AM05 predicts that MgMoPt6 (space group P4/mmm) has a D(E) averaged from about 0.4 eV below to about 0.4 eV above E_F of 0.698 states/eV per atom. r²SCAN gives the (11-20) In2AlN3 surface (space group #164) (9.4 Å film) an average nearest-neighbor distance ⟨d_NN⟩ of 2.088 angstrom, an extent of the slab's atomic coordinates along the surface normal of 8.141 angstrom and a minimum interatomic distance of 1.893 angstrom. LDA predicts that the (001) BaCaSb surface (space group #129) (17.6 Å film) has a D(E) averaged from about 0.2 eV below to about 0.2 eV above E_F of 1.503 states/eV per atom. r²SCAN gives O substituting for N (site 2 of 2) in Nb8CN3 (space group P-3m1) (1 in 12) a D(E) averaged from about 0.4 eV below to about 0.4 eV above E_F of 0.433 states/eV per atom. GGA-PBEsol predicts that the (110) Ti2MnFe surface (space group #225) (4.1 Å film) has a net magnetization of 0.55 μB/atom. r2SCAN+SOC gives the (0001) PtPd3Bi8 surface (space group #148) (7.8 Å film) a theoretical bandgap of 0.00 eV. HSE gives PtGaGe (space group #216) a D(E) averaged from about 0.2 eV below to about 0.2 eV above E_F of 0.275 states/eV per atom and a Fermi-surface average of v_F of 11.25 10⁵ m/s. r2SCAN+SOC predicts that Hf3Zr3ZnBi2 (space group #157) has a D(E) averaged from about 0.4 eV below to about 0.4 eV above E_F of 0.572 states/eV per atom. LDA gives a (100)-cut slab of SrS3 (strontium trisulfide) (about 13 Å thick, with Te for the outermost S) an E_vac − E_CBM of 4.22 eV. HSE gives Pb substituting for Zr (site 2 of 2) in SrHfZr2N4 (space group R3m) (1 in 8) (remark: doubtful) a D(E) averaged from about 0.4 eV below to about 0.4 eV above E_F of 0.189 states/eV per atom. HSE predicts that the (100) surface of Cs4PtO4 (space group I4/m) (8.5 Å film) has a theoretical bandgap of 1.17 eV. HSE gives the (100) surface of Nb2CuSi2 (space group Immm) (7.3 Å film) (remark: doubtful: it includes the strain energy of another functional's geometry) a γ_surf of 2.52 J/m^2.